At the r2SCAN ΔSCF on r2SCAN+rVV10 geometries level, a surface Co atom (bonded to 9 Co, and to 2 C and Ru of the adsorbate; 0.3 Å above the adsorbate-free surface's top heavy atom) beside intact adsorbed RuCp2 on clean Co(0001) (adsorbate coverage of 1.19 per nm²) (remark: its lab check passed, but had no case like this; partly dissociated, with a bond stretched by over 18%; its calibration, in a metal, may not carry over; at best metastable, as a reacted form is lower; about the mean of a spin-split line) shows a Co 2p3/2 binding energy (referenced to the Fermi level, calibrated to one measured line) of 778.39 eV.